Compound	Space group	Case	Method	Result	experiment
Co3Si	Pm-3m	+1.5% biaxial strain in the (111) plane, other dimensions held	PBEsol	density of states within about 0.2 eV of the Fermi energy 1.436 states/eV per atom; average Fermi velocity 1.839 10⁵ m/s; spin polarisation in the vicinity of the Fermi level -37.23 %; largest local magnetic moment (spin contribution) 0.440 Bohr magnetons; strain energy 8.881 meV per atom; ⟨σ_∥⟩ (tension positive) 8.780 GPa	-
CsF2	I4/mmm	shear strain of +1.8% between the [110] and [001] directions	r2SCAN+SOC	density of states within about 0.2 eV of the Fermi energy 0.561 states/eV per atom; average Fermi velocity 4.152 10⁵ m/s; strain energy 0.202 meV per atom; shearing stress (τ) 0.172 GPa	-
PtNi2Co3	P4/mmm	-	PBEsol+SOC	density of states within about 0.2 eV of the Fermi energy 1.291 states/eV per atom; largest local magnetic moment (spin contribution) 1.708 Bohr magnetons; maximum on-site orbital magnetic moment (absolute value) 0.096 Bohr magnetons	-
MoPt4	I4/m	-1% biaxial strain in the (001) plane	BLYP	density of states within about 0.2 eV of the Fermi energy 0.904 states/eV per atom	-
Hf4ZrRh	P4/mmm	-	r2SCAN+SOC	density of states within about 0.2 eV of the Fermi energy 0.946 states/eV per atom	-
Cu2In	R3m	lattice fixed to that of Ag2In	PBEsol	density of states within about 0.2 eV of the Fermi energy 0.371 states/eV per atom; ħω_p (directional average) 7.682 eV; intraband plasma frequency ω_p (E ∥ ab) 7.757 eV; intraband plasma energy for polarisation parallel to the c axis 7.530 eV; direction-averaged resistivity scaling figure of merit (ρ_0λ) 9.292 10⁻¹⁶ Ω m²; basal-plane ρλ 9.037 10⁻¹⁶ Ω m²	-
Ti2S	P63/mmc	-	HISS	density of states within about 0.2 eV of the Fermi energy 0.384 states/eV per atom	-
YAuZn2Ga	I-4m2	-	r2SCAN	density of states within about 0.2 eV of the Fermi energy 0.453 states/eV per atom	-
Nb6PtAg	Pm-3	-	HSE12s+SOC	density of states within about 0.2 eV of the Fermi energy 0.895 states/eV per atom	-
Nd3SnN	Pm-3m	-	PBEsol+U	density of states within about 0.2 eV of the Fermi energy 0.636 states/eV per atom; spin polarisation in the vicinity of the Fermi level 32.42 %; largest local magnetic moment (spin contribution) 2.970 Bohr magnetons	-
ZrIr2Zn	P4/mmm	-	BEEF-vdW	density of states within about 0.2 eV of the Fermi energy 0.240 states/eV per atom; average Fermi velocity 5.470 10⁵ m/s	-
Cu2AgAu	P2/m	lattice fixed to that of Pd2AgAu	r2SCAN	density of states within about 0.2 eV of the Fermi energy 0.311 states/eV per atom; average Fermi velocity 10.97 10⁵ m/s	-
TaPt2Ni	I4/mmm	-	TPSS	density of states within about 0.2 eV of the Fermi energy 0.421 states/eV per atom; average Fermi velocity 4.873 10⁵ m/s	-
Ag	-	biaxial ε_∥ = +3%, (111) plane	PBEsol	density of states within about 0.2 eV of the Fermi energy 0.268 states/eV per atom; average Fermi velocity 14.06 10⁵ m/s; ħω_p (directional average) 9.066 eV; intraband plasma frequency ω_p (E ∥ ab) 9.004 eV; intraband plasma energy for polarisation parallel to the c axis 9.189 eV; direction-averaged resistivity scaling figure of merit (ρ_0λ) 8.553 10⁻¹⁶ Ω m²	unstrained Ag (Fm-3m): plasma energy 9 eV, plasma energy 9.01 eV, plasma energy 9.17 eV (Drude fit to measured dielectric function)
BaIn2Ga2	I4/mmm	+3.6% biaxial (110) strain at constant perpendicular cell length	PBEsol+SOC	density of states within about 0.2 eV of the Fermi energy 0.313 states/eV per atom	-
eta-AuSn4	Ccce	+1.6% uniaxial strain along [001]	HSE06	density of states within about 0.2 eV of the Fermi energy 0.395 states/eV per atom; strain energy 1.322 meV per atom; longitudinal stress in uniaxial tension (+) or compression (−) 1.104 GPa	-
Ni2CuGa	P4/mmm	shear strain of +2.25% between the [110] and [001] directions	r2SCAN+SOC	density of states within about 0.2 eV of the Fermi energy 0.315 states/eV per atom; strain energy 2.297 meV per atom; shearing stress (τ) 2.875 GPa	-
Fe5Ru	C2/m	-	PBEsol	density of states within about 0.2 eV of the Fermi energy 0.919 states/eV per atom; spin polarisation in the vicinity of the Fermi level 24.48 %; polycrystalline shear modulus in the Voigt-Reuss-Hill approximation 102.3 GPa; VRH Young's modulus 265.5 GPa; largest local magnetic moment (spin contribution) 2.413 Bohr magnetons; polycrystalline Poisson's ratio ν (Hill average) 0.297	-
Ta2GaC	R3m	-	HSE06	density of states within about 0.2 eV of the Fermi energy 0.287 states/eV per atom; average Fermi velocity 6.613 10⁵ m/s	-
ZrNbCO	P4/mmm	lattice fixed to that of ZrNbCN	SCAN+rVV10	density of states within about 0.2 eV of the Fermi energy 0.373 states/eV per atom; average Fermi velocity 7.758 10⁵ m/s	-
ReSi	P213	-	r2SCAN+SOC	density of states within about 0.2 eV of the Fermi energy 0.650 states/eV per atom	-
LaRh2Zn3	P6/mmm	-	r2SCAN	density of states within about 0.2 eV of the Fermi energy 0.460 states/eV per atom; ħω_p (directional average) 4.646 eV; intraband plasma frequency ω_p (E ∥ ab) 4.080 eV; intraband plasma energy for polarisation parallel to the c axis 5.609 eV; direction-averaged resistivity scaling figure of merit (ρ_0λ) 12.63 10⁻¹⁶ Ω m²; basal-plane ρλ 15.99 10⁻¹⁶ Ω m²	-
MgSn2Sb2	Cmc21	-	optB88-vdW	density of states within about 0.2 eV of the Fermi energy 0.190 states/eV per atom	-
ZrHfZn	I4mm	lattice fixed to that of ZrTiZn	r2SCAN+SOC	density of states within about 0.2 eV of the Fermi energy 0.778 states/eV per atom; average Fermi velocity 3.799 10⁵ m/s	-